Computed values

compound & symmetry & system & functional & remark & result \\
\hline
Hf4SnPbAs6 & I-42m & on the lattice of Hf4PbGeAs6 & rev-vdW-DF2 & - & density of states within about 0.4 eV of the Fermi energy 0.394 states/eV per atom \\
Ti3Cr2Si2C7 & R3m & - & r2SCAN+rVV10 & - & density of states within about 0.4 eV of the Fermi energy 0.177 states/eV per atom; spin polarization around the Fermi energy 28.81 %; largest local magnetic moment (spin contribution) 1.948 Bohr magnetons \\
Sc$_{8}$Zr$_{2}$ZnHg & I4/mmm & uniaxially strained by +1% along [110] & DFT (PBEsol) & - & density of states within about 0.4 eV of the Fermi energy 1.359 states/eV per atom; strain energy 0.536 meV/atom; σ (uniaxial, tension positive) 0.701 GPa \\
ZrW2MoSi8 & Pmmm & - & DFT (PBEsol) & - & density of states within about 0.4 eV of the Fermi energy 0.231 states/eV per atom; isotropic shear modulus μ (Hill approximation) 162.3 GPa; VRH-averaged elastic modulus E 382.8 GPa; Poisson's ratio (Voigt–Reuss–Hill average) 0.179; longitudinal acoustic velocity (polycrystalline average) 7.339 km s⁻¹; transverse acoustic velocity v$_{T}$ in polycrystalline form 4.589 km s⁻¹ \\
V3Zn6Al2Ga & C2/m & -2.25% biaxial strain in the (001) plane & DFT (PBEsol) & - & density of states within about 0.4 eV of the Fermi energy 0.380 states/eV per atom; strain energy 13.61 meV/atom; average of the two in-plane principal stresses (tension taken as positive) -7.588 GPa \\
NbMo$_{5}$ & P2/m & - & HSE06 hybrid DFT & - & density of states within about 0.4 eV of the Fermi energy 0.419 states/eV per atom \\
ZrNb$_{2}$MoS$_{8}$ & P3m1 & - & r2SCAN+D3(BJ) & doubtful: two programs disagree under rVV10 & density of states within about 0.4 eV of the Fermi energy 0.293 states/eV per atom \\
Ti$_{5}$TaAl$_{2}$C$_{4}$ & P$\bar{3}$m1 & - & AM05 & - & density of states within about 0.4 eV of the Fermi energy 0.343 states/eV per atom \\
ScTi & P$\bar{3}$m1 & (4,4) superlattice & PBEsol+SOC & - & density of states within about 0.4 eV of the Fermi energy 1.461 states/eV per atom; largest local magnetic moment (spin contribution) 0.236 Bohr magnetons; largest orbital moment magnitude on any atom 0.002 Bohr magnetons \\
RuPt & P4/mmm & - & HSEsol & - & density of states within about 0.4 eV of the Fermi energy 0.955 states/eV per atom \\
TiV$_{3}$C$_{4}$ & Pmm2 & - & r2SCAN+rVV10 & - & density of states within about 0.4 eV of the Fermi energy 0.544 states/eV per atom \\
TaVSi$_{2}$P$_{2}$ & P4mm & - & HSE06 hybrid DFT & - & density of states within about 0.4 eV of the Fermi energy 0.165 states/eV per atom; frequency of the highest optical mode at Γ in the computed cell 567.1 cm⁻¹ \\
Nb$_{3}$CON & Imm2 & - & DFT-LDA & - & density of states within about 0.4 eV of the Fermi energy 0.202 states/eV per atom \\
Cu$_{3}$PtCd$_{8}$ & Pm$\bar{3}$m & - & r2SCAN-L & - & density of states within about 0.4 eV of the Fermi energy 0.408 states/eV per atom; alloy formation enthalpy from the Fm$\bar{3}$m parent compounds PtCd$_{2}$ and CuCd$_{2}$ 9.410 meV/atom \\
Ca$_{2}$PdIn & Cmmm & - & r2SCAN meta-GGA & - & density of states within about 0.4 eV of the Fermi energy 0.471 states/eV per atom \\
Zr3Ru6SnGe2 & Immm & - & DFT (PBEsol) & - & density of states within about 0.4 eV of the Fermi energy 0.219 states/eV per atom; isotropic shear modulus μ (Hill approximation) 104.9 GPa; VRH-averaged elastic modulus E 271.9 GPa; frequency of the highest optical mode at Γ in the computed cell 253.7 cm⁻¹; alloy formation enthalpy from the Fm$\bar{3}$m parent compounds ZrRu$_{2}$Sn and ZrRu$_{2}$Ge 10.68 meV/atom; Poisson's ratio (Voigt–Reuss–Hill average) 0.296 \\
CdHg$_{3}$O$_{4}$ & Pm$\bar{3}$m & - & rMS-RPBEl & - & density of states within about 0.4 eV of the Fermi energy 0.290 states/eV per atom \\
InS & Cmcm & - & r2SCAN meta-GGA & - & density of states within about 0.4 eV of the Fermi energy 0.330 states/eV per atom \\
W$_{2}$ZnS$_{4}$ & Fd$\bar{3}$m & - & DFT (PBEsol) & - & density of states within about 0.4 eV of the Fermi energy 0.633 states/eV per atom; isotropic shear modulus μ (Hill approximation) 28.22 GPa; VRH-averaged elastic modulus E 78.99 GPa; elastic modulus C$_{11}$ 167.9 GPa; elastic modulus C$_{12}$ 112.6 GPa; elastic modulus C$_{44}$ 28.63 GPa \\
Bi$_{2}$Rh & C2/m & - & HSEsol & doubtful & density of states within about 0.4 eV of the Fermi energy 0.456 states/eV per atom \\
PtPdCo$_{2}$Ni$_{2}$ & Imm2 & - & PBEsol+SOC & - & density of states within about 0.4 eV of the Fermi energy 1.444 states/eV per atom; largest local magnetic moment (spin contribution) 1.842 Bohr magnetons; largest orbital moment magnitude on any atom 0.120 Bohr magnetons \\
Al2PN & P-4m2 & - & DFT-LDA & - & density of states within about 0.4 eV of the Fermi energy 0.138 states/eV per atom; alloy formation enthalpy from the F$\bar{4}$3m parent compounds AlP and AlN 293.6 meV/atom \\
modified-fluorite ruthenium dioxide & - & - & rev-vdW-DF2 & - & density of states within about 0.4 eV of the Fermi energy 0.568 states/eV per atom \\
MnGaSn & I4mm & +0.5% biaxial strain in the (001) plane & HSE06 hybrid DFT & - & density of states within about 0.4 eV of the Fermi energy 0.393 states/eV per atom; largest local magnetic moment (spin contribution) 4.453 Bohr magnetons; strain energy 0.405 meV/atom; average of the two in-plane principal stresses (tension taken as positive) 0.528 GPa \\